Crystal, Space group, System, Functional, Result
Ca6Sn2O (10-11), No. 164, t_film = 12.3 Å, HSE, workfunction 3.07 eV
Li2SrSe2 (11-20), No. 164, t_film = 12.9 Å, HSE12s, computed Eg^dir 3.613 eV
LaYCo2, No. 38, -, HSE, density of states N(E) averaged over approximately EF ± 0.2 eV 0.523 states/eV per atom; average electron speed at the Fermi level 3.249 10⁵ m/s
MnAgZn (1 1 0), No. 129, t_film = 3.9 Å, r²SCAN, workfunction 4.48 eV